Calculations on an O atom (bonded to 2 In and 2 Ga; 3.04 Å from the defect) at an O vacancy holding one H (charge +1; as H on metal; the missing O was bonded to 2 In, 1 Ga and 1 Zn; nearest metals Ga at 2.0 Å, In at 2.3 Å, Zn at 2.3 Å, In at 2.4 Å and Zn at 3.3 Å) in InGaZnO4 in the amorphous phase with r²SCAN (remark: not checked against measurements; a learned potential made the glass; without the cell's charged background, about 0.2 eV higher per unit of positive charge; with the core hole its sign may differ) yield an initial-state O 1s binding-energy shift (relative to its element's mean in the defect-free film) of 0.66 eV and an initial-state O 1s binding-energy shift (relative to the same atom without the defect) of 0.09 eV.